Simulation summary

PBEsol ΔSCF on r²SCAN+rVV10 geometries run on pristine (-111) facet of m-HfO2, surface O atom (bonded to 3 Hf, and to Mg of the adsorbate; 0.6 Å below the adsorbate-free surface's top heavy atom; one of 2 alike) beside intact adsorbed MgCp2, coverage 0.76 per nm² (remark: its lab check passed, but had no case like this; partly dissociated, with a bond stretched by over 18%) finished: EB(O 1s) (adsorbate-free surface E_vac = 0, calibrated to one experimental line) = 535.31 eV, O 1s BE shift from the substrate signal = -0.34 eV